First-principles data

compound, space group, theory, remark, result
MnNiPdO6, P312, rVV10, -, hole mass (harmonic mean over directions) 3.092 m_e; shear modulus (Hill average) 43.20 GPa; Young's modulus (Hill average) 108.7 GPa; highest zone-centre vibration of the computed cell 567.5 cm⁻¹; largest spin moment on one atom 2.510 μB; energy of mixing from MnPd2O6 and MnNi2O6 in the P-31m structure 7.710 meV/atom
AgAlGeSe4, I-4, r²SCAN+D3(BJ), -, hole mass (harmonic mean over directions) 1.159 m_e
Cu2GaAlSe2S2, P1, WC, -, hole mass (harmonic mean over directions) 0.379 m_e; energy of mixing from Cu2GaAlSe4 and Cu2GaAlS4 in the I-4 structure 1.577 meV/atom
Mg2Cd2HgS5, Imm2, r2SCAN, -, hole mass (harmonic mean over directions) 0.504 m_e
BaMnWO6, P312, PBEsol+U+SOC, doubtful, hole mass (harmonic mean over directions) 2.641 m_e
InAl3GaPAs4, Cm, r2SCAN, -, hole mass (harmonic mean over directions) 0.252 m_e; highest zone-centre vibration of the computed cell 416.8 cm⁻¹; energy of mixing from InAl4PAs4 and InGa4PAs4 in the Cm structure -0.358 meV/atom
Ca6GeO8, Fm-3m, PBEsol, doubtful, hole mass (harmonic mean over directions) 1.390 m_e
Pb6SSe3Te2, Pmm2, r2SCAN, -, hole mass (harmonic mean over directions) 0.124 m_e
MgCdZnO3, P3m1, LDA+U, doubtful, hole mass (harmonic mean over directions) 0.640 m_e
InAlGa2O6, Cm, r²SCAN+rVV10, -, hole mass (harmonic mean over directions) 2.798 m_e; energy of mixing from InAl3O6 and InGa3O6 in the Cm structure 4.470 meV/atom
CaMgIn4O8, Pm, HSE06, -, hole mass (harmonic mean over directions) 2.615 m_e
Ba4SrAu2O8, I4/mmm, r2SCAN, -, hole mass (harmonic mean over directions) 1.986 m_e
Ag2SnF6, P-31m, PBEsol, doubtful, hole mass (harmonic mean over directions) 2.595 m_e
NaCd2GaSe3S, Cm, PBEsol, -, hole mass (harmonic mean over directions) 0.328 m_e; shear modulus (Hill average) 12.96 GPa; Young's modulus (Hill average) 35.37 GPa; highest zone-centre vibration of the computed cell 332.7 cm⁻¹; energy of mixing from NaCd2GaS4 and NaCd2GaSe4 in the I-42m structure 1.479 meV/atom; Poisson's ratio (Hill average) 0.364
NaBaP, P4/nmm, PBEsol, -, hole mass (harmonic mean over directions) 0.304 m_e; shear modulus (Hill average) 19.98 GPa; Young's modulus (Hill average) 50.40 GPa; elastic constant C11 69.27 GPa; elastic constant C12 14.78 GPa
KNa2Au3P2, R-3m, PBEsol, doubtful: the gap is so narrow that the bands may be inverted, hole mass (harmonic mean over directions) 0.154 m_e